Calculated properties

Q: What does GGA-PBEsol give for monoclinic SnGeSi (0 1 0) in #8 (4.2 Å film, hydrogen-capped)?
A: The ionisation energy is 4.9 eV.

Q: What does SevenNet-l3i5 (machine-learned potential) give for the (100) surface of HfTiO4 in C2/m (12.1 Å film)?
A: The γ_surf is 0.8 J/m2.

Q: What does DFT-LDA give for orthorhombic HfK4CS6 (0 1 0) in #44 (11.3 Å film)?
A: The ionisation energy is 5.0 eV.

Task: estimate the GGA-PBE result for Mg3Hg3Se5S in Cm.
Answer: average electron effective mass 0.05 m_0

Q: What does GGA-PBEsol give for Zr(Sc) (site 1 of 3) in monoclinic ordered Sc0.75In0.25N in #12 (16.7% Zr)?
A: The calculated largest gap near EF is 0.485 eV and the calculated ε(lowest unoccupied) − ε(highest occupied) is 0.000 eV.

Task: estimate the PET-MAD-S 1.6 (machine-learned potential) result for neutral In(Ga) (next to 1 N) in trigonal GaInNAs in #156 (32-atom cell, from the pure elements).
Answer: formation energy E_f 1.1 eV

Task: estimate the PBE+D3(BJ) result for Bi(Se) (site 1 of 3) in trigonal ordered GaSe0.75S0.25 in #156 (under +2% of biaxial strain in the (0001) plane, 1 in 12).
Answer: lattice constant a 3.812 angstrom, lattice parameter c 15.69 angstrom, average bond length at the dopant site (3 nearest neighbors) 2.699 angstrom and relative change in volume per atom 0.906 %

Q: What does GGA-PBEsol give for Br(S) (6-fold site) in a sheet of GeBi2S2Te2 (1 in 8)?
A: The energy of substitution is 0.4 eV.

Q: What does GGA-PBEsol give for monoclinic Te2GeO6 (0 1 0) in #14 (13.8 Å film)?
A: The γ_surf is 0.8 J/m2.

Q: What does PBE+D3(BJ) give for hexagonal VWS4 in #187?
A: The formation energy is -1.0 eV/atom.

Task: estimate the PET-OMat-S (machine-learned potential) result for neutral V(S) (site 4 of 4) in orthorhombic Mo3NbS8 in #25 (24-atom cell, from the pure elements) (remark: doubtful: it includes the strain energy of another functional's geometry).
Answer: formation energy E_f 2.8 eV

Q: What does GGA-PBEsol give for cubic Rb2SbBr6 in #225?
A: The density of states within about 0.2 eV of the Fermi energy is 0.320 states/eV per atom.